Computed values

## K2MnHgCl6 (P-1), (110) surface, 7.2 Å film
r²SCAN results
remark: not the ground state
magnetic moment: 0.50 μB/atom